| formula | symmetry | case | theory | remark | result |
|---|---|---|---|---|---|
| α-quartz silicon dioxide | - | potassium interstitial, total spin moment of 1 μB in the 0 charge state and 0 μB in the -1 charge state, with a metastable structure in the 0 charge state | HSE06 | one charge is never the lowest (negative U); from an extrapolated curve; such barriers missed their lab check, and real ones can be far lower | classical barrier for hole capture at charge state -1 (configuration-coordinate diagram) 1.63 eV |
| alpha-aluminium oxide | R-3c | phosphorus dopant on an oxygen site, total spin moment of 1 μB in the +2 charge state and 0 μB in the +1 charge state, with a metastable structure in the +1 charge state | HSE06 | one charge is never the lowest (negative U); from an extrapolated curve; such barriers missed their lab check, and real ones can be far lower | classical barrier for hole capture at charge state +1 (configuration-coordinate diagram) 0.49 eV |
| β-trisilicon tetranitride | - | titanium interstitial, total spin moment of 2 μB in the 0 charge state and 1 μB in the -1 charge state, with a metastable structure in the -1 charge state | HSE06 | one charge is never the lowest (negative U); such barriers missed their lab check, and real ones can be far lower | classical electron-capture energy barrier from the crossing of the configuration-coordinate curves, initial charge 0 0.02 eV; Marcus activation energy for electron capture by the defect in charge state 0 0.03 eV |
| 4H-carborundum | P6_3mc | oxygen interstitial, total spin moment of 1 μB in the -1 charge state and 0 μB in the -2 charge state, with a metastable structure in the -1 charge state | HSE06 | one charge is never the lowest (negative U); the carrier changes its orbital on the way; such barriers missed their lab check, and real ones can be far lower | classical electron-capture energy barrier from the crossing of the configuration-coordinate curves, initial charge -1 0.27 eV; Marcus activation energy for electron capture by the defect in charge state -1 0.74 eV; Marcus activation energy for hole capture by the defect in charge state -2 0.01 eV |
| baddeleyite-type hafnium dioxide | - | tellurium dopant on an oxygen site, on O bonded to 4 Hf at 2.20 Å on average, magnetization 0 μB per cell at charge +4 and 1 μB per cell at charge +3 | HISS | it has rearranged away from the named sites; one charge is never the lowest (negative U); an unsure charge correction; the host also self-traps holes; such barriers missed their lab check, and real ones can be far lower | classical barrier for hole capture at charge state +3 (configuration-coordinate diagram) 0.57 eV; Marcus activation energy for hole capture by the defect in charge state +3 0.54 eV |
| c-indium sesquioxide | - | oxygen vacancy, spin magnetic moments of 0 and 1 μB in charge states +2 and +1, respectively | HISS | from an extrapolated curve; such barriers missed their lab check, and real ones can be far lower | classical electron-capture energy barrier from the crossing of the configuration-coordinate curves, initial charge +2 0.05 eV; Marcus activation energy for electron capture by the defect in charge state +2 0.06 eV |
| InGaZnO4 | P2/m | Pt on Ga's site, with its cations ordered, net spin 1 μB at charge +2 and 0 μB at charge +1 | r²SCAN | one charge would lose its carrier to a band; such barriers missed their lab check, and real ones can be far lower | classical electron-capture energy barrier from the crossing of the configuration-coordinate curves, initial charge +2 0.40 eV; classical barrier for hole capture at charge state +1 (configuration-coordinate diagram) 0.28 eV |
| gallium(III) nitride | - | lithium dopant on a gallium site, spin magnetic moments of 1 and 0 μB in charge states -1 and -2, respectively | HISS | from an extrapolated curve; such barriers missed their lab check, and real ones can be far lower | classical barrier for hole capture at charge state -2 (configuration-coordinate diagram) 0.23 eV |